## H/Ge(001)-(2×1), reaction SiH2Cl2(g) + H* → SiHCl2* + H2(g) (exchange with a surface group; the two bonds swap partners) at a surface Ge atom, 2.56 nm² simulation cell
HSE06-D3(BJ)//r2SCAN+rVV10 results
remark: not checked against measurements; a lower path may exist
E<sub>a</sub> (relative to the adsorbed state): 2.13 eV
transition-state energy relative to the separated reactants: 1.74 eV
energy barrier of the reverse surface reaction, from adsorbed products: 2.42 eV
energetic span of the reaction path, desorption included (largest rise from any state to a later one): 2.13 eV

## α-cristobalite SiO2(101) with 4.9 single silanols per nm², reaction O-ZrCl3* + H2O + H2O → O-ZrCl2(OH)* + HCl + H2O (co-reactant's ligand exchange; following O-H* + ZrCl4 → O-ZrCl3* + HCl; the grafted Zr is bonded to one O and one OH of the surface), 1.63 nm² cell
HSE06-D3(BJ)//r2SCAN+rVV10 results
remark: r2SCAN+rVV10 missed its lab check on barriers
E<sub>a</sub> (relative to the adsorbed state): 1.30 eV
transition-state energy relative to the separated reactants: -0.46 eV
energy barrier of the reverse surface reaction, from adsorbed products: 0.20 eV
energetic span of the reaction path, desorption included (largest rise from any state to a later one): 2.07 eV